Simulation summary

r2SCAN+rVV10 predicts that a Hf atom (in C6H19HfN3; bonded to 3 N, and to 3 O of the surface) of reacted Hf(NMe2)4 (split into C6H19HfN3 (with H from the slab, on Hf and O) and C2H7N (with H from the slab, with no bond to the surface)) on hydroxylated monoclinic HfO2(-111), with 2.3 terminal OH, 2.3 bridging OH and 2.3 H2O per nm² (coverage 0.76 per nm²) (remark: other products may be lower) has a Hf-N bond length (min) of 2.06 angstrom, a max. Hf-N bond distance of 2.45 angstrom, a shortest Hf–O bond length to the surface of 2.01 angstrom, a distance from Hf to the farthest surface O atom bonded to it of 2.18 angstrom and a height above the topmost non-hydrogen atom of the adsorbate-free surface of 0.2 angstrom.
r2SCAN+rVV10 gives the etch step Cl2(g) → Cl (on a further Ge) + Cl (on the site's neighbour Ge), with the surface's Ge-Ge and Ge-Ge parted, and Ge-H formed (the first reaction of Cl2 near the Ge-Ge back bond of (*Ge)3GeH) on hydrogen-terminated germanium (111) with one Ge-H bond per top-layer atom (1.25 nm² cell) a TS bond distance of the Cl–Cl bond cleaved in the reaction of 2.55 angstrom.
DD-r2SCAN predicts that a N–H defect pair (N_{O}–H_{i}) in ZnGaInO4 in P2/m, No. 10 (with its cations ordered, on the O site with 2 Ga + 2 Zn neighbours at a mean 2.03 Å, net spin 1 μB at charge +3 and 0 μB at charge +2, in a metastable form at charge +2) (remark: one charge is never the lowest (negative U); the pair isn't bound at some charges; such barriers missed their lab check, and real ones can be far lower) has an electron capture barrier Eb (classical, CCD, initial charge state q = +3) of 0.15 eV, a Marcus electron-capture barrier, q = +3 of 0.17 eV, a classical activation energy for hole capture at charge +2, from the CC diagram of 0.00 eV and a nonradiative hole capture barrier in the Marcus approximation, charge state +2 before capture of 0.00 eV.
DFT-HSE06 gives Na at the Ga position in AlGa3P4 in P-43m, No. 215 (an ordered alloy) a (-1/0) CTL above the VBM of 0.45 eV, a (-1/0) CTL below the CBM of 1.84 eV, a (-2/-1) CTL above the VBM of 0.78 eV and a (-2/-1) CTL below the CBM of 1.51 eV.
DFT-HSE06 predicts that N on O's site near the interface of amorphous SiO2 on amorphous InGaZnO4 (5.5 Å into the amorphous SiO2 from interface 1, at a site bonded to 2 Si) (remark: one site in one model; a metastable level; includes a wider rearrangement of the stack; not converged with the cell's size; an unsure charge correction; this method missed its lab check) has a (+4/+3) charge transition level above the a-SiO2 VBM of 0.99 eV and a depth of the (+4/+3) defect level below the conduction band edge of amorphous SiO2 of 6.48 eV.
PBE0-D3(BJ)/SMD//B3LYP-D4 predicts that Ge-O bond breaking by H2O in the water-solvated Ge(OH)3-OGe(OH)3 cluster model of GeO2 (2 further explicit waters, in pure water, associative path) (remark: this method missed its lab check; in ωB97M-V/SMD it lies below a neighboring minimum, so is no barrier from that side) has a Gibbs free energy change from the isolated reactants to the second transition state (involving 2 H transfers) at 25 °C of 48.8 kJ mol⁻¹ and a Gibbs free energy at 25 °C of the 3rd activated complex (Ge-O bond scission plus 2 hydrogen transfers) minus that of the isolated reactants of 53.5 kJ mol⁻¹.
r2SCAN+rVV10 gives a C atom (bonded to 3 H and C; one of 3 alike) of intact adsorbed GaEt3 on pristine W(110) (coverage 0.88 per nm²) (remark: at best metastable, as a reacted form is lower) a C-H bond length (min) of 1.09 angstrom, a max. C-H bond distance of 1.10 angstrom, a carbon–carbon bond length of 1.52 angstrom and a height above the topmost non-hydrogen atom of the adsorbate-free surface of 3.4 angstrom.
rev-vdW-DF2 gives the splitting of surface-bound Ta(HCl)NCl4 into surface-bound TaNCl4 and HCl on the nitrogen-terminated (10-11) face of the epsilon phase of TaN (remark: this method missed its lab check; no saddle, as the path falls straight to the products; a reactant or product has no intact minimum; further bonds break past the saddle) an activation energy along the proposed path, from the adsorbed reactant of 0.22 eV.
ωB97M-V/SMD//B3LYP-D4 predicts that the water-phase oxidation of Si-H in the SiGe model cluster Si(GeH3)3-H by H2O2 with the F⁻ anion (3 further explicit waters, etchant at 1 mol/L, its parts already together, multistep oxidation) (remark: this method missed its lab check) has a gas-phase electronic contribution to the activation free energy at 25 °C of 18.1 kJ mol⁻¹, an implicit solvation term in ΔG‡ (25 °C) of 68.3 kJ mol⁻¹, a ZPE correction to the activation free energy at 25 °C of -5.6 kJ mol⁻¹, a finite-temperature enthalpy correction to the Gibbs free energy barrier (without ZPVE) at 25 °C of 3.4 kJ mol⁻¹ and a −TΔ‡S (25 °C) of 48.5 kJ mol⁻¹.
DFT-r2SCAN predicts that vacancy-assisted Sb migration in TiC in Fm-3m, No. 225 (on C's site, paired with a vacancy of C) (remark: not checked against measurements; activation energies built on it missed their lab check) has an activation energy for migration in three dimensions of 3.03 eV and a highest saddle-point energy for solute jumps, relative to the most stable solute–vacancy pair of 1.94 eV.
PBE0-D3(BJ) on r2SCAN+rVV10 geometries predicts that the reaction Si-O + NH3 → Si-NH2 + H-O of one molecule with one Si-O bond in Y2Si2O7 in non-crystalline form (mean over 3 typical bonds) (remark: barely checked against measurements; a learned potential made the glass; probably about 0.2 eV too low, to judge by coupled cluster on molecules; the search is unsure in glasses with a metal; at some sites a higher saddle may lie on the way; at some sites it includes a lasting rearrangement of the glass; at some sites the H passes by way of another atom) has an energy of the activated complex relative to the free gas and the bare glass of 2.41 eV.
DFT-r2SCAN gives B3-type AlN with cation-site occupancies of 4.17% Sr and 4.17% Si (stress-free, one quasi-random Al44Sr2Si2N48 cell) (remark: not checked against measurements) an a of 4.409 angstrom.
r2SCAN+rVV10 predicts that rearranged, initially bare β-Si3N4(0001) with 1.3 N/nm² each replaced by 3 Br (1.50 nm² cell) (remark: a rebuilt layer, which a real surface needn't reach) has a mean Bader charge before modification of surface Si bonded to 1 Br of the added atoms of 3.09 e, a mean net atomic charge (Bader) after modification, surface Si with 1 added Br neighbours of 3.10 e, a mean Si–N back-bond length before modification, for back bonds that stay intact, surface Si bonded to 1 of the added Br of 1.771 angstrom and an average backbond length to N after the modification for surface Si bound to 1 of the added Br (intact backbonds only) of 1.729 angstrom.
ωB97M-V/SMD//B3LYP-D4 gives the aqueous cleavage of the Si-O bond of Si(OH)-O at a corner of the cube Si8O12, whose other corners bear H (a cluster model of SiO2) by HF with H3O⁺ (3 further explicit waters, etchant at 1 mol/L, its parts already together, associative path) (remark: this method missed its lab check) a Gibbs free energy barrier at 25 °C (largest rise from the reactants or any preceding minimum) of 71.5 kJ mol⁻¹ and a log10 of the per-bond transition state theory rate in s⁻¹ at 25 °C with 1 M preformed etchant complex of 0.3.
G0W0@ωB97X-D3(BJ)//ωB97X-D3(BJ) predicts that gaseous Mo(CO)5(PMe3) (name: pentacarbonyl(trimethylphosphine)molybdenum) (remark: not checked against measurements) has a binding energy of the occupied level numbered 1 from the HOMO, degenerate sets counted once of 7.5 eV, a binding energy of the occupied level numbered 2 from the HOMO, degenerate sets counted once of 7.8 eV, a binding energy of the occupied level numbered 3 from the HOMO, degenerate sets counted once of 10.1 eV, a binding energy of the occupied level numbered 4 from the HOMO, degenerate sets counted once of 12.5 eV, a binding energy of the occupied level numbered 5 from the HOMO, degenerate sets counted once of 13.3 eV and a binding energy of the occupied level numbered 6 from the HOMO, degenerate sets counted once of 14.1 eV.
RPBE//r2SCAN+rVV10 gives the etch step CH3F(g) → CH3 (on 2 Ni) + F (on 2 Ni) (CH3F breaking its C-F bond) on bare Ni(100) surface (0.96 nm² cell) (remark: not checked against measurements; a lower path may exist) a forward activation barrier starting from the adsorbed reactant of 1.11 eV, an energy of the transition state relative to the isolated reactants of 1.36 eV, a reverse activation barrier, Ea,rev of 1.86 eV and an overall barrier height, max(Ej − Ei) for state j after state i of 1.36 eV.
PBE0-D3(BJ) on r2SCAN+rVV10 geometries gives the reaction Ge-S + H2 → Ge-H + H-S of one molecule with one Ge-S bond in GeS2 in non-crystalline form (at one 2.25 Å bond picked for a low transition state, with the attacked Ge bonded to 4 S, and the leaving S to 2 Ge at an angle of 104° to the bond) (remark: barely checked against measurements; a learned potential made the glass; other bonds change too; probably about 0.2 eV too low, to judge by coupled cluster on molecules; the highest of 2 saddles; the molecule is no longer intact at the start; a higher saddle may lie on the way) an energy barrier relative to the most stable pre-reaction complex at the bond of 0.75 eV.
r2SCAN+rVV10 predicts that a perovskite cell of 8 BaTiO3 units with 1 of its barium atoms replaced by lead (stress-free, space group R3m, pseudocubic axes a ≤ b ≤ c) (remark: this method missed its lab check; the cell is polar, so this may be a frozen ferroelectric's response) has an a-axis soft-mode frequency of 50 1/cm, a b-axis soft-mode frequency of 50 1/cm, a polar soft-mode frequency ωSM along c of 50 1/cm, a proportion of the ionic dielectric response along a arising from the soft phonon of 0.23, a soft-mode dielectric strength normalised to the sum over all polar phonons (E ∥ b) of 0.23 and a relative weight of the soft mode in the phonon part of the permittivity (E ∥ c) of 0.23.
transition-state theory on PBEsol predicts that a single Ir adatom at a triangular-microfacet step edge (B step) on the (0001) face of Zr (remark: the same calculation in r2SCAN+rVV10 missed its lab check on barriers) has an interlayer mass-transport rate per path, hopping mechanism, downward, at 25 °C of 3.2e-22 s⁻¹, an interlayer mass-transport rate per path, hopping mechanism, downward, at 100 °C of 2.1e-15 s⁻¹, an interlayer mass-transport rate per path, hopping mechanism, downward, at 250 °C of 1.2e-07 s⁻¹ and an interlayer mass-transport rate per path, hopping mechanism, downward, at 400 °C of 0.0023 s⁻¹.
DFT-r2SCAN predicts that LiTaO3 in R3c (LiNbO3-type structure, in biaxial tension in (0001), equal strains in the plane, free along its normal) (remark: not checked against measurements; approximate; only a few wavevectors were tested) has a critical true stress σc (elastic instability occurs first) of 11.0 GPa and a nominal biaxial strain at the first lattice instability of 6.2 %.
r2SCAN+rVV10 gives a shorted capacitor of wurtzite Al0.67Sc0.33N (0001) on Al(111) and under Ru(0001) (8 cation planes thick, ordered alloy with zigzag chains of the rarer cation, fcc Al and hcp Ru strained to fit the film, abrupt single-domain model, polarized away from the top interface, planes counted from the interface that the polarization points away from) (remark: not checked against measurements) a local density of states at the Fermi energy in cation plane 1 of 0.030 per eV per cation, a local density of states at the Fermi energy in cation plane 2 of 0.0031 per eV per cation, a local density of states at the Fermi energy in cation plane 3 of 0.00041 per eV per cation, a local density of states at the Fermi energy in cation plane 4 of 6.9e-05 per eV per cation, a local density of states at the Fermi energy in cation plane 5 of 0.00013 per eV per cation and a local density of states at the Fermi energy in cation plane 6 of 0.00055 per eV per cation.
DD-PBE0 on HSE06 geometries gives an O–S defect pair (O_{C}–S_{C}) in 4H-SiC (4H polytype, charge +1, spin 1/2, on the hexagonal site of C and the hexagonal site of C, about C1 symmetry, nucleus: Si with 3 C at 1.83 to 1.85 Å and 1 S at 2.17 Å, 4.55 Å from the atom with the most spin) (remark: probably depends on the cell's size; sensitive to the k-mesh; rough, as it's sensitive to the k-mesh; the isotropic part lacks core polarization) an isotropic ²⁹Si hyperfine parameter A_iso of -48.5 MHz and an axial spin-dipolar term b of the ²⁹Si A-tensor (A∥ = a_iso + 2b) of -1.02 MHz.
optB88-vdW//rev-vdW-DF2 predicts that NO on the (0001) surface of ruthenium precovered with 2.9 PF3 species per nm² (1.02 nm² cell) (remark: the same calculation in rev-vdW-DF2 missed its lab check on clean surfaces) has a binding energy to the surface (negative if bound) of -2.77 eV and a change in E_ads with respect to the pristine surface (positive = less strongly bound) of 0.02 eV.
DFT-PBEsol gives a random distribution of interstitial boron in AlRu in Pm-3m, No. 221 (2.8 per 100 lattice sites) a typical B–B nearest-neighbor distance of 4.88 angstrom, a typical interatomic distance from boron to the closest aluminum atom of 1.98 angstrom, a typical interatomic distance from boron to the closest ruthenium atom of 2.04 angstrom, a typical Al–Al nearest-neighbor distance of 2.94 angstrom, a typical interatomic distance from aluminum to the closest ruthenium atom of 2.56 angstrom and a typical Ru–Ru nearest-neighbor distance of 2.93 angstrom.
PBEsol on HSE06 geometries predicts that an As–H defect pair (As_{Ga}–H_{i}) in zinc-blende GaAs (charge 0, spin 1/2, about C3v symmetry, nucleus: As with 1 H at 1.56 Å and 3 As at 2.52 Å, part of the defect, 2.52 Å from the atom with the most spin) (remark: this charge is never the stable one) has a CQ(⁷⁵As) of -70.7 MHz and a ∫(ρ↑ − ρ↓) dV over the atom's Voronoi cell of 0.102 electrons.
HSE06-D3(BJ)//r2SCAN+rVV10 gives the etch reaction ZnCl2(s) + Htfac(g) → ZnCl(tfac)(g) + HCl(g) (tfac = trifluoroacetylacetonate) of ZnCl2 bulk in Pna21 (remark: only r2SCAN+rVV10 has a lab check's verdict) an overall reaction energy per removed atom of 1.80 eV.
DFT-r2SCAN gives a regular Si atom (as a self-trapping site) near the interface of HfO2/nitrided SiO2 on Si(001) (1.1 Å into the amorphous SiO2 from interface 3, the second interface of SiO2 with HfO2, at a site bonded to 2 N + 2 O, Fermi level at the VBM of Si) (remark: one site in one model; not checked against measurements) an E_form in charge state q = 0, referenced to the as-built neutral configuration of 0.00 eV.
DFT-r2SCAN gives an In atom (bonded to 4 O; to 6 O without the defect; 3.30 Å from the defect) at interstitial H (charge -1; as a hydroxyl; nearest metals Ga at 2.5 Å, In at 2.6 Å, Ga at 2.8 Å, In at 2.9 Å and Ga at 2.9 Å) in amorphous indium-gallium oxide (1:2 In:Ga) (remark: not checked against measurements; a learned potential made the glass; metals trap two of the electrons, and in HSE06 such forms are almost never as stable as charge +1; includes a lasting rearrangement of the glass; without the cell's charged background, about 0.2 eV higher per unit of positive charge; with the core hole its sign may differ) an initial-state chemical shift of the In 1s binding energy from its mean in the defect-free film of 0.31 eV and an initial-state ΔBE(In 1s) vs. the same atom without the defect of 0.35 eV.
LAK on r2SCAN geometries predicts that an O atom (bonded to 3 Ga at 1.82 to 2.11 Å) in am-Ga2O3 (defect-free, quenched sample 5) (remark: such values missed their lab check; a learned potential made the glass) has an oxygen-17 quadrupolar coupling C_Q of 4.52 MHz.
ωB97M-V//r2SCAN+rVV10 predicts that the etch step (*O)SiF3 + HF(g) + NH3(g) → *OH + NH3(g) + SiF4(g) (HF breaking the last Si-O back bond, with NH3 as the proton's relay; once the site has reacted with 2 HF) on amorphous SiO2 surface with an OH density of 4.1 nm⁻² (at a site where one Si atom starts bonded to F at 1.57, F at 1.57, F at 1.57, O at 1.59 Å, 1.45 nm² cell) (remark: r2SCAN+rVV10 missed its lab check on barriers; a higher saddle may lie on the way; a lower path may exist; one patch of a glass that a learned potential made; one site of one small amorphous model; the saddle covers only a later part of the step; the saddle covers only part of the step; the saddle may be that of another motion; the surface is metastable, as it has a lower form) has an activation energy of the reverse reaction, measured from the adsorbed products of 0.15 eV.
r2SCAN-D4/SMD//B3LYP-D4 with no outer waters gives the aqueous conversion of [Co(C10H12N2O8)]⁻ (octahedral, singlet, ligand bound by 2 amine N and 4 carboxyl O) to [Co(C10H12N2O8)(H2O)]⁻ (octahedral, singlet, ligand bound by 2 amine N and 3 carboxyl O) (balanced by liquid water; ligand, in any protonation state: ethylenediaminetetraacetate) (remark: not checked against measurements) a ΔG° at 25 °C of 29.1 kJ mol⁻¹.
r2SCAN ΔSCF on r2SCAN+rVV10 geometries gives a C atom (in CHO2; bonded to H and 2 O) of the adsorbed product of the step OH* + HCOOH → O2CH* + H2O on hydroxylated rutile SnO2(110), with 4.7 terminal OH and 4.7 bridging OH per nm² (coverage 0.78 per nm²) (remark: not checked against measurements; the product may have lower forms; less sure, as electrons probably drifted into a level that the hole pulls down) a ΔBE(C 1s) vs. C bonded to H and 2 O in HCOOH(g) of -1.73 eV and a ΔBE_final(C 1s) vs. C bonded to H and 2 O in gas-phase HCOOH of -1.86 eV.